We ran r²SCAN+rVV10 on 3R-ZrCl2 and found that its m_e* is 0.86 m_0.
We ran r²SCAN on rhombohedral SbSiTe3 (R-3, no. 148) and found that its m_e* is 0.16 m_0.
We ran r²SCAN+rVV10 on trigonal BaCd2As2 (P-3m1, no. 164) and found that its m_e* is 0.13 m_0.
When trigonal BaPb2S3 (P-3m1, no. 164) is calculated with r²SCAN+rVV10, the m_e* is 0.30 m_0.
When Cs2AgSbCl6 double perovskite (Fm-3m) is calculated with r²SCAN+rVV10, the m_e* is 0.37 m_0.
When rhombohedral TlSr2SbO6 (R-3, no. 148) is calculated with r²SCAN, the m_e* is 0.43 m_0.
When rhombohedral RhTe6Br3 (R-3c, no. 167) is calculated with r²SCAN+D4, the m_e* is 0.57 m_0.
When trigonal Ag2ZnTeI2 (P3m1, no. 156) is calculated with r²SCAN+rVV10, the m_e* is 0.17 m_0.
When TlPb2Nb3O10 (C2/m) is calculated with r²SCAN, the m_e* is 1.65 m_0.
When tetragonal MgTiNi2Bi2 (I-42d, no. 122) is calculated with r²SCAN+rVV10, the m_e* is 1.11 m_0.
When CdCN2 (R-3m) is calculated with r²SCAN, the m_e* is 0.70 m_0.
We ran r²SCAN on tetragonal CaSnP2 (I-42d, no. 122) and found that its m_e* is 0.88 m_0.